Computed values

| Crystal | System | Theory | Result |
|---|---|---|---|
| Mn (single atom) / free-standing pristine 1L GaS | transition state for permeation through the layer | r2SCAN+rVV10 | distance from the sheet's mid-plane 0.98 Å; Bader charge of Mn 0.60 e; Hirshfeld moment of Mn 3.12 μB; net spin moment 3 μB; shortest Mn-Ga distance 2.27 Å; shortest Mn-S distance 2.40 Å |
| wurtzite-type AlN with yttrium substituted on 16.7% of the cation sites | (0001) film, -2% biaxial strain, Al40Y8N48 SQS cell, homogeneous polarization switching via the h-BN-like structure | HSE06 on r2SCAN+rVV10 geometries | calculated band gap (at the transition state) 3.71 eV |